{"compound": "V_S–NH complex near the a-HfO₂/monolayer WS₂ interface", "system": "at a depth of 1.5 Å in single-layer WS₂ from interface 1", "method": "HSE06+D3(BJ)", "remark": "one site in one model; the passivant doesn't stay bonded at the defect; includes a wider rearrangement of the stack; this method missed its lab check", "defect level (+1/0) above the valence band edge of monolayer WS₂ [eV]": 0.33}